Calculated properties

compound	space group	functional	net magnetic moment [μB/atom]
Cu3BiO4	I-42m	OFR2	0.1